Crystal; Space group; Case; Method; Remark; Result; experimental value
InOsO4; P21/c; (11-1) surface; DFT-r2SCAN; -; E_vac − EF 6.0 eV; -
monoclinic KYSiS4; #4; -; G0W0@r²SCAN (with r²SCAN's spin-orbit coupling added); -; "calculated minimum direct band gap (G0W0+SOC) 4.76 eV; calculated Eg,dir − Eg (G0W0+SOC) 0.04 eV"; -
rhombohedral ZnAlSbTe; #160; neutral missing aluminum atom; r²SCAN+rVV10; -; net magnetic moment of the vacancy supercell relative to the pristine supercell 0.00 Bohr magnetons; -
hexagonal La5CuBi3(11-20) surface; #193; -; DFT-r2SCAN; -; E_vac − EF 3.3 eV; -
monoclinic Ga2Si2O7; #15; -; r²SCAN+rVV10; -; "average surface energy of the equilibrium crystal shape 1.13 J/m2; percentage area of the main crystallographic form in the equilibrium habit 59 %; flatness of the equilibrium crystal shape 1.41; elongation of the equilibrium crystal habit 1.12; formation energy of a 5-nanometer particle -2.510 eV/atom"; -
tetragonal ZrMnPt6; #123; -; DFT-r2SCAN; -; formation energy from the elements -0.8 eV/atom; -
orthorhombic BaMg2O3; #71; -; DFT-r2SCAN; -; "orientationally averaged coefficient of linear thermal expansion αL at 300 K from fully quasiharmonic r²SCAN calculations 12.1 ppm/°C; degree of cancellation of the positive thermal expansivity contribution by negative-γ phonon modes at T = 300 K (r2SCAN meta-GGA) 0.00 %"; -
rhombohedral CdAl4As4S(11-20) surface; #160; -; r²SCAN+rVV10; -; VBM depth below vacuum 5.7 eV; -
hexagonal PrMg5; #191; interstitial silicon atom; DFT-r2SCAN; 4f moments left out; "ΔV_rel(Si_i) 6.0 Å3; change in total cell magnetisation on addition of one silicon atom 0.00 Bohr magnetons"; -
L21 Pd2MnIn; -; -; DFT-r2SCAN; the magnetic order is undecided; magnetic moment per atom 1.1 μB per atom; -
HgGa4Sb4Te; R3m; -; r²SCAN+rVV10; -; magnetic moment per atom 0.0 μB per atom; -
triclinic Sr15In16SnO40; #1; -; r²SCANh; -; magnetic moment per atom 0.0 μB per atom; -
orthorhombic NaAuGe; #44; -; DFT-r2SCAN; -; bulk elastic modulus 61 GPa; -
monoclinic TiNb4C4(31-2) surface; #12; slab: large; DFT-r2SCAN; -; r²SCAN adsorption energy of F -1.585 eV; -
rhombohedral La2O3; #148; -; DFT-r2SCAN; -; formation energy from the elements -3.7 eV/atom; La2O3 (hexagonal, P-3m1): formation enthalpy = -428.7 kcal/mol (298.15 K)
monoclinic Na2HfS3; #12; -; G0W0@r²SCAN, before the exciton; -; calculated Eg (G0W0, no excitonic correction) 3.56 eV; -